Q: What does DFT-r2SCAN give for Rb2CdSnO4 [I-4, #82]?
A: The static dielectric constant is 10.6.

Q: What does r2SCAN+rVV10 give for the (10-11) surface of boron subarsenide (B6As)?
A: The surface energy is 2.44 J/m².